Calculated properties

With DD-r²SCAN, we obtain for a defect pair of an O vacancy defect and an O vacancy defect (VO–VO) in monoclinic HfO2 (in its lowest form at each charge) (remark: the pair may not be bound; the supercell may bias an open shell's anisotropy; not checked against measurements) a biaxial strain coefficient of the formation energy ((001) plane, tensile strain positive) in charge state +3, Fermi energy at the valence-band maximum of 59 meV/% and a strain derivative of the defect formation energy under uniaxial tension along [100], charge state +3, Fermi level at the VBM of 104 meV/%. With r²SCAN, we obtain for a W atom occupying a Ga lattice site (WGa) in InGaZnO4 in P2/m (with its cations ordered, in its lowest form at each charge) (remark: the supercell may bias an open shell's anisotropy; not checked against measurements) a biaxial strain coefficient of the formation energy ((001) plane, tensile strain positive) in charge state +2, Fermi energy at the valence-band maximum of 65 meV/% and a strain derivative of the defect formation energy under uniaxial tension along [100], charge state +2, Fermi level at the VBM of 15 meV/%. Calculations on N on O's site next to interstitial H in alpha-Al2O3 in R-3c (in its lowest form at each charge) with r²SCAN (remark: the supercell may bias an open shell's anisotropy; not checked against measurements) yield a biaxial strain coefficient of the formation energy ((001) plane, tensile strain positive) in charge state +1, Fermi energy at the valence-band maximum of 28 meV/%, a minimum ∂E_form/∂ε over orientations, uniaxial tension along [100] with lateral relaxation, charge state +1, Fermi level at Ev of -10 meV/% and a max. dE_f/dε over orientations (uniaxial stress ∥ [100], tensile ε > 0, q = +1, EF = E_VBM) of 23 meV/%. With r²SCAN, we obtain for Cr on Zr's site in monoclinic ZrO2 in P21/c (in its lowest form at each charge) (remark: the supercell may bias an open shell's anisotropy; not checked against measurements) a rate of change of formation energy with (001) in-plane biaxial tensile strain at charge 0 of 183 meV/% and a dE_f/dε (uniaxial stress ∥ [100], tensile ε > 0, q = 0) of 23 meV/%. Calculations on a Cl atom occupying an O lattice site (ClO) in cubic Y2O3 in Ia-3 (in its lowest form at each charge) with HSE (remark: the supercell may bias an open shell's anisotropy; not checked against measurements) yield a lowest (most negative or least positive) strain derivative of the formation energy among defect orientations, (001) biaxial tension, charge state -1, Fermi level at the valence band maximum of -181 meV/%, a biaxial strain coefficient of the defect formation energy ((001) plane, tensile positive), highest value over all orientations, charge state -1, Fermi energy at the valence-band edge of -122 meV/%, a minimum ∂E_form/∂ε over orientations, uniaxial tension along [110] with lateral relaxation, charge state -1, Fermi level at Ev of -123 meV/% and a max. dE_f/dε over orientations (uniaxial stress ∥ [110], tensile ε > 0, q = -1, EF = E_VBM) of -22 meV/%. With HSE, we obtain for vanadium (V, which isn't a vacancy) on Si's site in β-Si3N4 in P63/m (in its lowest form at each charge) (remark: the supercell may bias an open shell's anisotropy; not checked against measurements) a rate of change of formation energy with (001) in-plane biaxial tensile strain at charge 0 of -108 meV/%, a dE_f/dε for uniaxial stress ∥ [100] (ε > 0 in tension, q = 0, min. over orientations) of -45 meV/% and a highest slope of formation energy vs. tensile strain among defect orientations, uniaxial stress along [100], charge 0 of -17 meV/%. Calculations on N on O's site in alpha-quartz SiO2 in P3221 (in its lowest form at each charge) with HSE (remark: the supercell may bias an open shell's anisotropy; not checked against measurements) yield a rate of change of formation energy with (001) in-plane biaxial tensile strain at charge 0 of -11 meV/%, a dE_f/dε for uniaxial stress ∥ [100] (ε > 0 in tension, q = 0, min. over orientations) of -13 meV/% and a highest slope of formation energy vs. tensile strain among defect orientations, uniaxial stress along [100], charge 0 of 4 meV/%. With HSEsol, we obtain for a Cu atom occupying an In lattice site (CuIn) in bixbyite In2O3 in Ia-3 (in its lowest form at each charge) (remark: the supercell may bias an open shell's anisotropy; not checked against measurements) a lowest (most negative or least positive) strain derivative of the formation energy among defect orientations, (001) biaxial tension, charge state -1, Fermi level at the valence band maximum of 19 meV/%, a biaxial strain coefficient of the defect formation energy ((001) plane, tensile positive), highest value over all orientations, charge state -1, Fermi energy at the valence-band edge of 47 meV/%, a minimum ∂E_form/∂ε over orientations, uniaxial tension along [110] with lateral relaxation, charge state -1, Fermi level at Ev of -25 meV/% and a max. dE_f/dε over orientations (uniaxial stress ∥ [110], tensile ε > 0, q = -1, EF = E_VBM) of 57 meV/%.